Computed values

r²SCAN with spin–orbit coupling predicts that conduction electrons in O2 Rb1 Sb1 [C2/c, #15] has a thermoelectric power at 900 K and a carrier density of 1e+18 cm⁻³ of -635 μV/K, a thermoelectric power at 900 K and a carrier density of 1e+19 cm⁻³ of -437 μV/K, a thermoelectric power at 900 K and a carrier density of 1e+20 cm⁻³ of -244 μV/K and a thermoelectric power at 900 K and a carrier density of 1e+21 cm⁻³ of -89 μV/K. HSE06 with spin–orbit coupling gives conduction electrons in Ba1 O5 Si2 [Pnma, #62] a thermoelectric power at 900 K and a carrier density of 1e+18 cm⁻³ of -539 μV/K, a thermoelectric power at 900 K and a carrier density of 1e+19 cm⁻³ of -342 μV/K and a thermoelectric power at 900 K and a carrier density of 1e+20 cm⁻³ of -160 μV/K. r²SCAN with spin–orbit coupling gives mobile holes (h⁺) in O3 Pb1 Zr1 [Pnma, #62] a thermoelectric power at 900 K and a carrier density of 1e+18 cm⁻³ of 740 μV/K, a thermoelectric power at 900 K and a carrier density of 1e+19 cm⁻³ of 542 μV/K, a thermoelectric power at 900 K and a carrier density of 1e+20 cm⁻³ of 345 μV/K and a thermoelectric power at 900 K and a carrier density of 1e+21 cm⁻³ of 158 μV/K. HSE06 with spin–orbit coupling predicts that mobile electrons in UH12C8O6 [P-1] (remark: The electrons are so heavy that they may hop rather than move in bands, which the calculation assumes) has a thermoelectric power at 900 K and a carrier density of 1e+18 cm⁻³ of -811 μV/K, a thermoelectric power at 900 K and a carrier density of 1e+19 cm⁻³ of -612 μV/K, a thermoelectric power at 900 K and a carrier density of 1e+20 cm⁻³ of -414 μV/K and a thermoelectric power at 900 K and a carrier density of 1e+21 cm⁻³ of -211 μV/K. HSE06 with spin–orbit coupling gives conduction electrons in Ag1 Ba2 O4 Sc1 [P4/mmm, #123] a thermoelectric power at 900 K and a carrier density of 1e+18 cm⁻³ of -735 μV/K, a thermoelectric power at 900 K and a carrier density of 1e+19 cm⁻³ of -537 μV/K, a thermoelectric power at 900 K and a carrier density of 1e+20 cm⁻³ of -339 μV/K and a thermoelectric power at 900 K and a carrier density of 1e+21 cm⁻³ of -146 μV/K. HSE06 with spin–orbit coupling gives mobile holes (h⁺) in ordered Hg$_{0.125}$Cd$_{0.875}$Te [F$\bar{4}$3m, #216] a thermoelectric power at 900 K and a carrier density of 1e+18 cm⁻³ of 602 μV/K, a thermoelectric power at 900 K and a carrier density of 1e+19 cm⁻³ of 412 μV/K, a thermoelectric power at 900 K and a carrier density of 1e+20 cm⁻³ of 222 μV/K and a thermoelectric power at 900 K and a carrier density of 1e+21 cm⁻³ of 78 μV/K. HSE06 with spin–orbit coupling predicts that mobile holes (h⁺) in Au1 F1 [P2$_1$/m, #11] has a thermoelectric power at 900 K and a carrier density of 1e+18 cm⁻³ of 110 μV/K, a thermoelectric power at 900 K and a carrier density of 1e+19 cm⁻³ of 124 μV/K and a thermoelectric power at 900 K and a carrier density of 1e+20 cm⁻³ of 141 μV/K. r²SCAN with spin–orbit coupling gives mobile holes (h⁺) in Al1 Bi1 Hf2 Pd2 [I$\bar{4}$2d, #122] (remark: The undoped crystal's own electrons and holes change the coefficient by 10 μV/K or more up to 10¹⁹ per cm³ at 600 K and up to 10²⁰ at 900 K, and the second set's often at heavier doping and lower temperature too. Those values, of which some even have their sign reversed, hang on the gap, and on giving electrons and holes the same relaxation time. HSE06 gives these bands a gap of 0.56 eV) a thermoelectric power at 900 K and a carrier density of 1e+18 cm⁻³ of -82 μV/K, a thermoelectric power at 900 K and a carrier density of 1e+19 cm⁻³ of 29 μV/K, a thermoelectric power at 900 K and a carrier density of 1e+20 cm⁻³ of 314 μV/K and a thermoelectric power at 900 K and a carrier density of 1e+21 cm⁻³ of 159 μV/K.